{"compound": "C54 TiGe2", "space_group": "Fddd", "system": "(001) surface, 6.5 Å film", "method": "WC", "calculated band gap Eg [eV]": 0.00, "measured": "bulk TiGe2 (Fddd): band gap 0 eV (metallic, no gap)"}
{"compound": "AlCr5", "space_group": "P4/mmm, tetragonal", "method": "r2SCAN+rVV10", "remark": "doubtful", "calculated band gap Eg [eV]": 0.00}
{"compound": "OsRuTe4(110)", "space_group": "P2/m, monoclinic", "system": "12.8 Å thick film", "method": "HSE06 hybrid DFT", "calculated band gap Eg [eV]": 1.11}
{"compound": "GeMnY(101)", "space_group": "P4/nmm, tetragonal", "system": "10.3 Å thick film", "method": "HSE06 hybrid DFT", "calculated band gap Eg [eV]": 0.00}